Computed values

Formula  Case  Theory  Remark  log10 kf (kf in s⁻¹, ZPE-corrected) at 125 °C  log10 kf (kf in s⁻¹, ZPE-corrected) at 400 °C  log10 kr (s⁻¹, ZPE-corrected, T = 125 °C)  log10 kr (s⁻¹, ZPE-corrected, T = 400 °C)
Si₀.₇₅Ge₀.₂₅(110)/SiO₂ interface with Si₀.₇₅Ge₀.₂₅ pseudomorphically strained to Si  Si dangling bond (backed by three Si, a centre of the Pb family) near the interface, 0.7 Å into the Si0.75Ge0.25 from interface 2, total charge 0, reaction: Si• + HF → Si-F + H  LC-ωPBE + transition-state theory with a kT/h prefactor  one path at one site in one model; the released atom ends up bonded, not free; not checked against measurements  0.9  6.0  -1.9  4.4